reaction Hf(N(CH3)2)(NH2)(Cp)* + H* → Hf(NH2)(Cp)* + HN(CH3)2* on Hf/N-terminated HfN(100) / harmonic transition-state theory on rev-vdW-DF2 (remark: this method missed its lab check on barriers; the saddle is only one stage's, and another may be higher; DFT didn't follow the whole path) / common logarithm of the rate constant of the forward reaction in s⁻¹ per site, at 200 °C and unit coverages: -8.1 / common logarithm of the rate constant of the forward reaction in s⁻¹ per site, at 300 °C and unit coverages: -4.3 / common logarithm of the rate constant of the forward reaction in s⁻¹ per site, at 400 °C and unit coverages: -1.7 / log10 of the reverse rate constant in s⁻¹ at 300 °C, per site at unit coverages: 4.3
amorphous 1:3:6 indium-gallium-zinc oxide, O atom (bonded to 2 In and 1 Ga; 3.69 Å from the defect) at two interstitial H from a split H2 (charge 0; as one H on metal and a hydroxyl; the metals nearest to either H are Zn at 1.7 Å, Zn at 1.8 Å, Ga at 2.3 Å, Zn at 2.5 Å and In at 2.7 Å) / DFT-r2SCAN (remark: such values missed their lab check; a learned potential made the glass) / ¹⁷O quadrupolar coupling constant C_Q: 2.56 MHz / η (EFG): 0.73
hydroxylated monoclinic HfO2(-111), with 2.3 terminal OH and 2.3 bridging OH per nm², band of the bend of OH bonded to two Hf (the highest in wavenumber of 4 such; one mode per cell) at the reacting site after the step O-H* + RuCp2 → O-Ru(C5H5)* + CpH, 1.3 nm² cell / rev-vdW-DF2 (remark: not checked against measurements; the product may have lower forms) / surface-normal component of the infrared intensity per cell: 0.2 km/mol
ruthenium(0001) carrying a quarter monolayer of oxygen in hcp hollows, (2×2), band of the C-H stretch of CH2 bonded to C and Ru (the higher in wavenumber of 2 such; one mode per cell) at the reacting site after the step Pt(MeCp)Me3 → C9H15Pt* + H* (Pt(MeCp)Me3 dissociates at a C-H bond of the ring's methyl), slab model with a cell area of 1.0 nm² / rev-vdW-DF2 (remark: such values missed their lab check in r2SCAN+rVV10; the product may have lower forms) / harmonic wavenumber: 2966 1/cm
aqueous conversion of [Ce(C2H3O2)2(OH)(H2O)3] (distorted dodecahedral, doublet, ligand bound by 4 carboxyl O) to [Ce(C2H3O2)2(OH)(H2O)2] (pentagonal bipyramidal, doublet, ligand bound by 4 carboxyl O), balanced by liquid water; ligand, in any protonation state: acetate / ωB97M-V/SMD//B3LYP-D4 with no outer waters (remark: not checked against measurements) / standard free energy change ΔG° at 25 °C: 5.7 kJ mol⁻¹
BAs (F-43m) with C on 3.12% of the B sites (1.1×10²¹ cm⁻³), periodic array of neutral dopants, at the undoped r2SCAN lattice, no spin-orbit coupling / DFT-r2SCAN (remark: the same calculation in HSE06 missed its lab check) / rigid-band conductivity effective mass of the pure host at the same free-electron density: 0.373 m_e / unscreened plasma energy of the undoped host in the rigid-band approximation at the same electron concentration: 2.06 eV
AlN (wurtzite), Ca content 8.33% and Hf content 8.33% of cation sites, (0001)-oriented film at +1% biaxial strain, single Al40Ca4Hf4N48 special quasirandom structure, lowest unconstrained polarization-switching path found for 48 formula units / DFT (LDA) (remark: not checked against measurements) / barrier height for polarization switching: 68.4 meV per formula unit
ZB GaAs, beryllium replacing gallium neighboring an arsenic vacancy defect, most stable geometry for each charge state / DFT-r2SCAN / lowest principal elastic dipole moment at charge +2 and EF = Ev (positive sign: defect expands the lattice): 4.5 eV / elastic dipole tensor, middle principal component, q = +2, EF at VBM, positive if the defect expands the lattice: 4.5 eV / P_max(q = +2, EF = E_VBM), largest eigenvalue of the elastic dipole tensor (positive = expansion): 5.7 eV